According to PBEsol, Sn₂TiO₄ (tin titanium oxide) (space group P4₂/mbc, tetragonal) (-1.5% uniaxial strain along [110]) has a CBM effective mass of 1.28 mₑ.
According to SOGGA, the Mo-Ni compound Mo₂Ni (space group I4/mcm, tetragonal) (+1.6% biaxial strain in the (001) plane) has a cell volume per atom of 14 Å³/atom.
According to HISS, Al₂CoMnNi₂Ti₂ (space group P4̄m2, tetragonal) has a calculated bandgap of 0.0 eV.
According to PBEsol, ZrVMo2N4 (space group P-1) has a Debye characteristic temperature from elastic data of 747.8 K.